Calculated properties

Q: What does PBEsol on r²SCAN geometries give for Zn migration by the vacancy mechanism in CuAl2 in I4/mcm (on Al's site, paired with a vacancy of Al) (remark: not checked against measurements; activation energies built on it missed their lab check)?
A: The in-plane migration barrier, (110) plane is 0.67 eV, the upper bound on the migration barrier for three-dimensional diffusion is 0.90 eV and the highest transition-state energy among the impurity hops, referenced to the ground-state impurity–vacancy complex is 0.49 eV.

Q: What does DFT-PBEsol give for V(Hf) in Al3Hf in I4/mmm, No. 139 (Al3Ti-type structure) (remark: the same calculation in r2SCAN missed its lab check on diffusion in compounds)?
A: The basal-plane migration energy is 2.75 eV and the Ea for diffusion in the a–b plane, formation energy included, stoichiometric material at 300 °C is 4.71 eV.